{"compound": "Cd4OS3", "space_group": "Pmn21", "system": "(010) surface", "method": "r2SCAN meta-GGA", "γ_surf [J m-2]": 0.5}
{"compound": "cubic Ni7Zn6Ge2", "space_group": "Fd-3m, no. 227", "system": "(1 1 0) slab, treated as non-magnetic", "method": "r2SCAN meta-GGA", "γ_surf [J m-2]": 1.5}
{"compound": "Zr2InC MAX phase", "space_group": "P63/mmc", "system": "(10-11) surface", "method": "r2SCAN meta-GGA", "γ_surf [J m-2]": 1.9}
{"compound": "cubic Tm4NiAl", "space_group": "F-43m, no. 216", "system": "(5 1 1) slab, treated as non-magnetic", "method": "r2SCAN meta-GGA", "γ_surf [J m-2]": 1.3}
{"compound": "orthorhombic Mn2CoSn3", "space_group": "Cmmm, no. 65", "system": "(0 1 0) slab", "method": "r2SCAN meta-GGA", "γ_surf [J m-2]": 1.0}
{"compound": "monoclinic In2Si2O7 (indium disilicate)", "space_group": "P21/c, no. 14", "system": "(0 1 1) slab", "method": "r2SCAN meta-GGA", "γ_surf [J m-2]": 1.2}
{"compound": "CaMg2F6", "space_group": "P-31m", "system": "(11-22) surface", "method": "r2SCAN meta-GGA", "γ_surf [J m-2]": 0.7}
{"compound": "monoclinic Sb3Se2", "space_group": "C2/m, no. 12", "system": "(1 0 -1) slab", "method": "r²SCAN+rVV10", "remark": "perhaps lowered by a distortion", "γ_surf [J m-2]": 0.3}
{"compound": "InTi3N2", "space_group": "P63/mmc", "system": "(10-11) surface", "method": "r2SCAN meta-GGA", "γ_surf [J m-2]": 1.7}
{"compound": "monoclinic AsTeSe3", "space_group": "P21/m, no. 11", "system": "(1 0 0) slab", "method": "r²SCAN+rVV10", "remark": "perhaps lowered by a distortion", "γ_surf [J m-2]": 0.2}
{"compound": "orthorhombic LiRhSnO4", "space_group": "Imma, no. 74", "system": "(0 1 3) slab", "method": "r2SCAN meta-GGA", "remark": "may be polar", "γ_surf [J m-2]": 1.4}
{"compound": "hexagonal OsAl3", "space_group": "P63/mmc, no. 194", "system": "(20-21) slab", "method": "r2SCAN meta-GGA", "γ_surf [J m-2]": 1.8}
{"compound": "MnGaAl2", "space_group": "I4/mmm", "system": "(101) surface", "method": "r2SCAN meta-GGA", "γ_surf [J m-2]": 1.2}
{"compound": "Ag2MgGeO4", "space_group": "I-4", "system": "(100) surface", "method": "r2SCAN meta-GGA", "γ_surf [J m-2]": 1.0}
{"compound": "trigonal BaCu2SnS4 (CBTS)", "space_group": "P3121, no. 152", "system": "(10-12) slab", "method": "r²SCAN+rVV10", "γ_surf [J m-2]": 0.7}
{"compound": "orthorhombic ordered In0.25Ga0.75N", "space_group": "Pmn21, no. 31", "system": "(1 0 0) slab", "method": "r2SCAN meta-GGA", "γ_surf [J m-2]": 1.8}
{"compound": "monoclinic ZnSiAsP", "space_group": "Cc, no. 9", "system": "(2 2 1) slab", "method": "r²SCAN+rVV10", "γ_surf [J m-2]": 1.1}
{"compound": "tetragonal RbSmSe4", "space_group": "P4/nbm, no. 125", "system": "(0 0 1) slab", "method": "r²SCAN+rVV10", "remark": "may be polar", "γ_surf [J m-2]": 0.8}
{"compound": "rhombohedral BaLaMgRuO6", "space_group": "R3, no. 146", "system": "(01-15) slab", "method": "r2SCAN meta-GGA", "remark": "may be polar", "γ_surf [J m-2]": 1.3}
{"compound": "orthorhombic SrBiSe2F", "space_group": "Pmn21, no. 31", "system": "(0 1 0) slab", "method": "r²SCAN+rVV10", "γ_surf [J m-2]": 0.3}
{"compound": "orthorhombic HfAg3", "space_group": "Pmmn, no. 59", "system": "(1 0 0) slab", "method": "r2SCAN meta-GGA", "γ_surf [J m-2]": 1.4}
{"compound": "rhombohedral Ag3NSeO3", "space_group": "R3c, no. 161", "system": "(11-20) slab", "method": "r2SCAN meta-GGA", "γ_surf [J m-2]": 0.5}
{"compound": "orthorhombic YGe3", "space_group": "Cmcm, no. 63", "system": "(1 7 0) slab", "method": "r2SCAN meta-GGA", "γ_surf [J m-2]": 0.9}
{"compound": "CsCl-type barium sulfide", "system": "(2 2 1) slab", "method": "r2SCAN meta-GGA", "remark": "perhaps lowered by a distortion", "γ_surf [J m-2]": 0.5}
{"compound": "CaFe2O4-type calcium gallate", "system": "(1 0 1) slab", "method": "r2SCAN meta-GGA", "γ_surf [J m-2]": 1.4}
{"compound": "monoclinic TaV2N3", "space_group": "C2/m, no. 12", "system": "(2 0 1) slab", "method": "r2SCAN meta-GGA", "γ_surf [J m-2]": 1.6}
{"compound": "orthorhombic NiIn4Sn4", "space_group": "Cmmm, no. 65", "system": "(1 5 1) slab, treated as non-magnetic", "method": "r²SCAN+rVV10", "γ_surf [J m-2]": 0.5}
{"compound": "tetragonal MgBeSn2P4", "space_group": "I-4, no. 82", "system": "(1 1 4) slab", "method": "r2SCAN meta-GGA", "remark": "may be polar", "γ_surf [J m-2]": 0.9}
{"compound": "tetragonal AgHg2GaTe4", "space_group": "I-42m, no. 121", "system": "(1 0 2) slab", "method": "r²SCAN+rVV10", "γ_surf [J m-2]": 0.3}
{"compound": "triclinic Ni7PdSi8", "space_group": "P-1, no. 2", "system": "(0 1 -1) slab, treated as non-magnetic", "method": "r2SCAN meta-GGA", "γ_surf [J m-2]": 1.8}
{"compound": "rhombohedral Dy2Fe14Al3", "space_group": "R3m, no. 160", "system": "(01-12) slab", "method": "r2SCAN meta-GGA", "γ_surf [J m-2]": 2.0}
{"compound": "MgCr2Se4", "space_group": "Fd-3m", "system": "(100) surface", "method": "r2SCAN meta-GGA", "remark": "may be polar", "γ_surf [J m-2]": 0.7}